Crystal & Space group & Method & C44 [GPa] & ν (Hill average) & Longitudinal acoustic velocity (polycrystalline average) [km s⁻¹] & Transverse sound velocity vt of the polycrystalline aggregate [km s⁻¹] & Debye temperature (elastic) [K] \\
\hline
ZnTa2C & R-3m & PET-OMAD-S (machine-learned potential) & 107.6 & 0.268 & 4.902 & 2.760 & 380.2 \\